Calculated properties

r2SCAN+rVV10 run on α-cristobalite SiO2(101) with 4.9 single silanols per nm², etch step (*O)SiCl3 + HCl(g) + H2O(g) → *OH + H2O(g) + SiCl4(g) (HCl breaking the last Si-O back bond, with H2O as the proton's relay; once the site has reacted with 2 HCl), 1.63 nm² cell finished: highest occupied level of the slab (before the step, relative to vacuum) = -8.18 eV, lowest unoccupied level of the slab (before the step, relative to vacuum) = -1.56 eV, highest occupied level of the slab (after the step, with any gaseous product gone, relative to vacuum) = -7.94 eV, lowest unoccupied level of the slab (after the step, with any gaseous product gone, relative to vacuum) = -1.46 eV
r2SCAN+rVV10 run on otherwise Cl-passivated Si(001)-(2 × 1) surface, reaction C2H2(g) → C2H2* (addition to dangling bonds; one C atom bonds to each site) at the two atoms of one dimer (bare Si and bare Si), in-plane supercell area of 2.36 nm² (remark: its k-points omit Γ, so the gap may be too wide) finished: highest occupied level of the slab (before the step, relative to vacuum) = -6.06 eV, lowest unoccupied level of the slab (before the step, relative to vacuum) = -4.90 eV
r2SCAN+rVV10 run on Ge(110), with one H on each top Ge atom, etch step (*Ge)(*GeH)2GeH + HF(g) + H2O(g) → (*GeH)2GeHF + *GeH + H2O(g) (HF breaking the Ge-Ge back bond, with H2O as the proton's relay), 1.36 nm² cell (remark: its k-points omit Γ, so the gap may be too wide) finished: highest occupied level of the slab (before the step, relative to vacuum) = -4.97 eV, lowest unoccupied level of the slab (before the step, relative to vacuum) = -2.84 eV, highest occupied level of the slab (after the step, with any gaseous product gone, relative to vacuum) = -5.14 eV, lowest unoccupied level of the slab (after the step, with any gaseous product gone, relative to vacuum) = -3.01 eV
r2SCAN+rVV10 run on non-crystalline Si₂N₂O with functional groups at areal densities of 1.7 nm⁻² (NH₂), 3.4 nm⁻² (OH) and 3.4 nm⁻² (NH), etch step (*N)(*O)2Si(NH2) + HF(g) + NH3(g) → (*N)(*O)SiF(NH2) + *OH + NH3(g) (HF breaking the Si-O back bond, with NH3 as the proton's relay), at the Si atom initially bonded to two O (1.63, 1.64 Å) and two N (1.71, 1.72 Å), 1.63 Å bond cleaved, 1.18 nm² surface cell (remark: one patch of a glass that a learned potential made; one site of one small amorphous model; the surface is metastable, as it has a lower form) finished: highest occupied level of the slab (before the step, relative to vacuum) = -5.58 eV, lowest unoccupied level of the slab (before the step, relative to vacuum) = -1.15 eV
r2SCAN+rVV10 run on β-Si3N4(0001) with 6.0 NH2 and 6.0 NH per nm², reaction N-H* + AlH3(NMe3) → N-AlH2(NMe3)* + H2 (first ligand exchange), 1.50 nm² cell finished: highest occupied level of the slab (before the step, relative to vacuum) = -4.24 eV, lowest unoccupied level of the slab (before the step, relative to vacuum) = -0.54 eV, change in the cell's outward dipole (at the transition state, from the surface before the step) = 0.12 e Å
r2SCAN+rVV10 run on bare rutile GeO2(110), etch step *GeCl2 + HCl(g) → *GeCl2-Cl + H (on 1 O) (HCl splitting its H-Cl bond; once the site has reacted with 2 HCl), 1.07 nm² cell (remark: sensitive to the slab's thickness) finished: highest occupied level of the slab (before the step, relative to vacuum) = -7.76 eV, lowest unoccupied level of the slab (before the step, relative to vacuum) = -5.57 eV, change in the cell's outward dipole (at the transition state, from the surface before the step) = -0.14 e Å
HSE06//r2SCAN+rVV10 run on In₀.₅Ga₀.₅As(110) at zero adsorbate coverage, surface area of 1.46 nm² per cell (remark: the alloy is an ordered stand-in) finished: highest occupied level of the slab (relative to vacuum) = -5.28 eV, lowest unoccupied level of the slab (relative to vacuum) = -3.83 eV
r2SCAN+rVV10 run on adsorbate-free AlN(112̄0), neutral Mg atom on Al's site, in-plane supercell area of 1.07 nm² (remark: its k-points omit Γ, so the gap may be too wide) finished: highest occupied level of the slab (with Mg in the top atomic layer, relative to vacuum) = -5.46 eV, lowest unoccupied level of the slab (with Mg in the top atomic layer, relative to vacuum) = -4.74 eV, highest occupied level of the slab (with Mg in the second atomic layer, relative to vacuum) = -5.77 eV, lowest unoccupied level of the slab (with Mg in the second atomic layer, relative to vacuum) = -5.31 eV
r2SCAN+rVV10 run on bare anatase TiO₂(101), reaction AlMe3 → AlMe2* + Me* (dissociative adsorption), in-plane supercell area of 1.16 nm² finished: highest occupied level of the slab (before the step, relative to vacuum) = -7.85 eV, lowest unoccupied level of the slab (before the step, relative to vacuum) = -4.97 eV, change in the cell's outward dipole (at the transition state, from the surface before the step) = 0.20 e Å
r2SCAN+rVV10 run on H-covered Si₀.₅Ge₀.₅(100) surface (2×1, 1 H on each dimer atom), etch step (*Ge)2(*SiH)Ge• + CH3F(g) → (*Ge)2(*SiH)GeF + CH3(g) (the dangling bond taking F from CH3F), simulation cell of 1.22 nm² (remark: its k-points omit Γ, so the gap may be too wide; one random arrangement of the alloy) finished: highest occupied level of the slab (before the step, relative to vacuum) = -5.01 eV, lowest unoccupied level of the slab (before the step, relative to vacuum) = -4.12 eV, highest occupied level of the slab (after the step, with any gaseous product gone, relative to vacuum) = -5.38 eV
r2SCAN+rVV10 run on hydroxylated α-Al2O3(0001), with 15.3 bridging OH per nm², reaction O-Ta(NMe2)4* + H2O → O-Ta(NMe2)3(OH)* + HNMe2 (co-reactant's ligand exchange; following O-H* + Ta(NMe2)5 → O-Ta(NMe2)4* + HNMe2; the grafted Ta is bonded to one O of the surface), 1.37 nm² cell finished: highest occupied level of the slab (after the step, with any gaseous product gone, relative to vacuum) = -4.87 eV, lowest unoccupied level of the slab (after the step, with any gaseous product gone, relative to vacuum) = -1.32 eV, change in the cell's outward dipole (after the step, with any gaseous product gone, from the surface before the step) = -0.12 e Å
r2SCAN+rVV10 run on clean InP(001)-2×4 with mixed dimers, reaction InCl(g) → InCl* (adsorption of a growth species), 2.77 nm² cell (remark: its k-points omit Γ, so the gap may be too wide) finished: highest occupied level of the slab (before adsorption, relative to vacuum) = -4.67 eV, lowest unoccupied level of the slab (before adsorption, relative to vacuum) = -3.30 eV, highest occupied level of the slab (with the molecule adsorbed, relative to vacuum) = -4.81 eV, lowest unoccupied level of the slab (with the molecule adsorbed, relative to vacuum) = -3.59 eV
r2SCAN+rVV10 run on hydrogen-covered AlN(0001̄), reaction SiH2Cl2(g) + H* → SiH2Cl* + HCl(g) (exchange with a surface group; the molecule's Cl atom bonds to the surface group's H atom, and the rest of the molecule stays on the surface) at a surface N atom, 3/4-monolayer H on the top-layer atoms, 1.00 nm² in-plane cell (remark: its k-points omit Γ, so the gap may be too wide) finished: highest occupied level of the slab (before the step, relative to vacuum) = -4.28 eV, lowest unoccupied level of the slab (before the step, relative to vacuum) = -0.69 eV, highest occupied level of the slab (after the step, with any gaseous product gone, relative to vacuum) = -4.83 eV
r2SCAN+rVV10 run on rutile SnO₂(110) fluorinated to 4.7 terminal F and 4.7 bridging F per nm², etch step *SnF2 + *O + HF(g) + HF(g) → *SnF2-F + *O-H + HF(g) (HF splitting its H-F bond over SnF2 and O, with a second HF as the proton's relay), initial Sn coordination: O at 2.02, O at 2.02, O at 2.03, O at 2.03, F at 2.08, F at 2.08 Å, lateral cell area 1.29 nm² (remark: sensitive to the slab's thickness) finished: highest occupied level of the slab (before the step, relative to vacuum) = -9.97 eV, lowest unoccupied level of the slab (before the step, relative to vacuum) = -7.81 eV, change in the cell's outward dipole (at the transition state, from the surface before the step) = -0.02 e Å
r2SCAN+rVV10 run on bare monoclinic ZrO2(001), etch step *ZrCl + HCl(g) → *ZrCl-Cl + H (on 1 O), where Cl is shared with Zr (HCl splitting its H-Cl bond; once the site has reacted with 1 HCl), 1.07 nm² cell (remark: the surface is metastable, as it has a lower form) finished: highest occupied level of the slab (before the step, relative to vacuum) = -7.33 eV, lowest unoccupied level of the slab (before the step, relative to vacuum) = -3.42 eV, change in the cell's outward dipole (with the products adsorbed, from the surface before the step) = 0.02 e Å
r2SCAN+rVV10 run on amorphous InGaZnO₄ with a surface OH density of 6.9 nm⁻², reaction O-H* + InEt3 → O-InEt2* + C2H6 (first ligand exchange), in-plane supercell area of 1.16 nm² (remark: one patch of a glass that a learned potential made) finished: highest occupied level of the slab (after the step, with any gaseous product gone, relative to vacuum) = -5.68 eV, lowest unoccupied level of the slab (after the step, with any gaseous product gone, relative to vacuum) = -3.84 eV, change in the cell's outward dipole (after the step, with any gaseous product gone, from the surface before the step) = 0.10 e Å
r2SCAN+rVV10 run on 4H-SiC(0001̄) slab whose top-layer C atoms are each capped with a single H, etch step (*Si)CH3 + *Si-H → *Si-*Si + CH4(g) (CH4 leaving, with a neighbour's H; once the site has reacted with 2 H2), simulation cell of 0.98 nm² (remark: on the hexagonally stacked one of this polytype's two terraces) finished: highest occupied level of the slab (before the step, relative to vacuum) = -4.30 eV, lowest unoccupied level of the slab (before the step, relative to vacuum) = -1.42 eV, change in the cell's outward dipole (at the transition state, from the surface before the step) = -0.06 e Å